Computed values

## anti-K2NiF4-type Ca₄Sb₂O
r2SCAN+rVV10 results
distance to the next valence band: 0.00 eV

## K3Sm2AcSe6 (space group C2/m)
r2SCAN+rVV10 results
distance to the next valence band: 0.00 eV

## Cs₂RbSiF₇ (space group Cmmm)
r2SCAN meta-GGA results
distance to the next valence band: 0.01 eV

## C₉H₁₃FN₆O₃ (space group P-1)
r2SCAN+rVV10 results
distance to the next valence band: 0.16 eV